crystal, case, functional, remark, quadrupole coupling C_Q of ¹¹⁵In [MHz]
a-InGaZnO4, "In atom (bonded to 6 O; 3.52 Å from the defect) at an O vacancy holding two H (charge 0; as two H on metals; the missing O was bonded to 2 In, 1 Ga and 1 Zn; nearest metals In at 2.1 Å, Zn at 2.2 Å, Ga at 2.3 Å, In at 2.6 Å and Zn at 3.0 Å)", LAK on r²SCAN geometries, "such values missed their lab check, which had only other elements; a learned potential made the glass", -231